GW (G₀W₀@PBE) run on cubic MgO (magnesium monoxide) (Fm3̄m) finished: computed band gap = 7.22 eV [lab value: band gap 7.7 eV (approximate)]